Computed values

Compound & Space group & Case & Method & Remark & Surface energy [J/m2] \\
\hline
tetragonal VIr (101) surface & - & 4.4 Å thick film & r2SCAN & - & 2.4 \\
MnCoGe (10$\bar{1}$0) surface & #189 & 5.3 Å thick film & PBEsol & - & 2.3 \\
Mn3Ir & Pm-3m & (111) surface, 8.2 Å film & PBEsol+SOC & doubtful & 2.7 \\
PuIn (110) surface & #123 & 8.8 Å thick film & PBEsol & - & 1.1 \\
TiFe2Al & Fm-3m & (110) surface, 8.1 Å film & TM & doubtful: it includes the strain energy of another functional's geometry & 2.9 \\
TaMoN2 & P-3m1 & (11-20) surface, 7.2 Å film & MACE-MPA-0 (machine-learned potential) & - & 2.0 \\
Ir$_4$Cu (101) surface & #87 & 9.6 Å thick film & SCAN+rVV10 & doubtful: it includes the strain energy of another functional's geometry & 3.4 \\
Ag$_2$PO$_4$ (001) surface & #70 & 14.8 Å thick film & HSEsol & doubtful: it includes the strain energy of another functional's geometry & 0.8 \\
U$_4$ReOsAl$_6$ (10$\bar{1}$0) surface & #164 & 9.0 Å thick film & r2SCAN & doubtful: it includes the strain energy of another functional's geometry & 1.8 \\
NiAu$_2$Zn (110) surface & #99 & 4.0 Å thick film & SG4 & doubtful: it includes the strain energy of another functional's geometry & 1.4 \\
Cd2Zn3S5 & Cm & (010) surface, 3.9 Å film & WC & doubtful: it includes the strain energy of another functional's geometry & 0.5 \\
Nb$_2$Rh (101) surface & #140 & 6.0 Å thick film & HISS & doubtful: it includes the strain energy of another functional's geometry & 2.6 \\
La$_5$As$_4$Bi (110) surface & #139 & 12.4 Å thick film & rev-vdW-DF2 & doubtful: it includes the strain energy of another functional's geometry & 0.7 \\
Ti3In & Pm-3m & (111) surface, 9.5 Å film & r2SCAN+SOC & - & 1.8 \\
BaPd$_2$SnSb (100) surface & #129 & 4.7 Å thick film & PET-MAD-S 1.6 (machine-learned potential) & - & 0.7 \\
BaCrS$_2$ (100) surface & #129 & 9.1 Å thick film & HSE06 & doubtful: it includes the strain energy of another functional's geometry & 0.6 \\
FeCoNi$_2$ (10$\bar{1}$0) surface & #164 & 6.4 Å thick film & r2SCAN & doubtful: it includes the strain energy of another functional's geometry & 2.2 \\
Ga5PAs3Sb & Imm2 & (010) surface, 4.0 Å film & LDA & - & 0.7 \\
Pd$_3$Al (101) surface & #140 & 6.7 Å thick film & r2SCAN & - & 1.5 \\
Ti2Al3 & I4/mmm & (100) surface, 8.3 Å film & PBEsol & - & 1.7 \\
VW$_2$GeSi$_5$ (010) surface & #42 & 13.6 Å thick film & HSE06 & doubtful: it includes the strain energy of another functional's geometry & 2.7 \\
V$_2$CuGa (010) surface & #11 & 7.8 Å thick film & r2SCAN & - & 2.1 \\
ordered Ga$_{0.75}$Al$_{0.25}$P$_{0.25}$As$_{0.75}$ (11$\bar{2}$0) surface & #156 & 9.9 Å thick film & HSE06 & - & 0.6 \\
Ag$_2$H$_2$F$_5$ (100) surface & #71 & 7.1 Å thick film & OFR2 & doubtful: it includes the strain energy of another functional's geometry & 0.4 \\